Simulation summary

platinum (Pt) (space group Fm-3m), pure shear stress on the (110) plane in the [001] direction by r2SCAN (remark: a lower, probably false magnetic state was set aside; past the first instability in r2SCAN) -> Pt–Pt distance for the most elongated Pt–Pt neighbor pair under 7% shear strain 2.871 Å, Pt–Pt distance for the most elongated Pt–Pt neighbor pair under 10.5% shear strain 2.925 Å, Pt–Pt distance for the most elongated Pt–Pt neighbor pair under 12.2% shear strain 2.955 Å, Pt–Pt distance for the most elongated Pt–Pt neighbor pair under 13.1% shear strain 2.970 Å, Pt–Pt distance for the most elongated Pt–Pt neighbor pair under 14% shear strain 2.986 Å, Pt–Pt distance for the most elongated Pt–Pt neighbor pair under 15.8% shear strain 3.019 Å
zirconium trichloride (ZrCl3) (space group P63/mcm) by rev-vdW-DF2 (remark: not checked against measurements; has imaginary modes; open d shells are described poorly without a U) -> enthalpy of formation at 298 K from solid Zr and Cl2 gas at 1 bar (harmonic approximation) -1.913 eV atom⁻¹
originally adsorbate-free amorphous HfO2 following an uptake of 5.0 HF per nm², surface area of 1.20 nm² per cell by r²SCAN+rVV10 (remark: a rebuilt layer, which a real surface needn't reach; one patch of a glass that a learned potential made) -> mean Bader charge before modification of surface O bonded to 1 H of the added atoms -1.29 e, mean atoms-in-molecules (AIM) Bader charge after the modification for surface O having 1 added H in its coordination shell -1.29 e, average initial length of the O–Hf back bonds left unbroken by the modification, for surface O atoms that bond to 1 added H 2.044 Å, mean O–Hf back-bond length after modification, intact back bonds of surface O bonded to 1 added H 2.201 Å
a-InGaZnO (In:Ga:Zn = 2:1:3), Zn atom (neighbours O at 1.98, 2.01, 2.03 and 2.03 Å; nearest metal Zn at 2.90 Å; 1.84 Å from the defect) at an O vacancy (charge +2; the missing O was bonded to 1 In, 1 Ga and 2 Zn; nearest metals Zn at 1.8 Å, In at 2.1 Å, Zn at 2.5 Å, Ga at 2.7 Å and Zn at 3.1 Å) by HSE06 on r²SCAN geometries (remark: such values missed their lab check; a learned potential made the glass; includes a lasting rearrangement of the glass) -> QCC C_Q for Zn-67 17.6 MHz, electric field gradient asymmetry parameter 0.62
dissociative attachment of a free electron to GeH(NH2)3 (gas phase, products Ge(NH2)3⁻ and H) by ωB97M-V//ωB97X-D3(BJ) (remark: not checked against measurements) -> thermochemical threshold at 0 K 1.88 eV
Ru(0001) fully covered with fcc-site H, N atom (in C6H19N2Si, which has no bond to the surface; bonded to 2 C and Si) of reacted SiMe2(NMe2)2 (turned into C6H19N2Si (with H from the slab, with no bond to the surface)), coverage 0.99 × 10¹⁴ cm⁻² by r²SCAN+rVV10 (remark: other products may be lower) -> d_min(N–C) 1.45 Å, largest bonded N–C distance 1.46 Å, nitrogen–silicon bond length 1.69 Å, Δz above the uppermost heavy atom of the adsorbate-free surface 4.6 Å
amorphous InGaZnO4 (a-InGaZnO4), O atom (bonded to 1 Ga and 3 Zn; 3.14 Å from the defect) at interstitial H (charge +1; as a hydroxyl; nearest metals Ga at 2.5 Å, Ga at 2.6 Å, In at 2.6 Å, Ga at 2.9 Å and Zn at 3.1 Å) by r2SCAN (remark: such values missed their lab check; a learned potential made the glass) -> ¹⁷O C_Q 3.35 MHz, electric field gradient asymmetry parameter 0.35
an isolated pair of neutral Mg and Ar atoms, lowest electronic state found, spin-unrestricted by scalar-relativistic LDA (remark: unlike r2SCAN's) -> number of spin-up minus spin-down electrons with the atoms 0.3 Å apart 0.00, number of spin-up minus spin-down electrons with the atoms 0.4 Å apart 2
gaseous GaHMe⁻, singlet, anion of: hydrido(methyl)gallium by ωB97X-D3(BJ) -> center-to-ligand Ga-H separation 1.718 Å, Ga-C internuclear distance 2.094 Å, carbon–gallium–hydrogen angle 95 deg
BH2* → BH* + H* on Cu(111) by RPBE//rev-vdW-DF2 -> E_a from the adsorbed reactant 0.52 eV
rutile TiO2, (101) film strained 25% of the way to the lattice of RuO2, space group P21/c, the ideal rutile cell's axes by r²SCAN+rVV10 (remark: not checked against measurements) -> lattice parameter a 4.590 Å, unit cell parameter b 4.554 Å, lattice parameter c 2.954 Å, formula unit volume V_fu 30.87 Å^3, maximum deviation from 90° of the angles between lattice vectors 0.2 deg
Zr segregant at the O-terminated Cu(111)/SiO2(0001) coincidence interface (SiO2 as α-quartz), solute coverage 1 atom per 0.66 nm², 4:1 coincidence cell, 0° rotation, SiO2 strained 2.8% and 2.8% by r2SCAN (remark: not checked against measurements; an idealized interface, with no sites tried inside the SiO2) -> min E_seg vs. substitutional solute in bulk Cu (E_seg < 0: segregation favored) -4.36 eV